Calculated properties

PBEsol+DMFT gives Ni4SrO8 in R-3m a largest lasting moment of a d shell in the paramagnet of 1.678 μB and a largest instantaneous moment of a d shell of 1.773 μB.
PBEsol+DMFT gives Cu2InO4 in I41/a a largest lasting moment of a d shell in the paramagnet of 0.323 μB and a largest instantaneous moment of a d shell of 0.862 μB.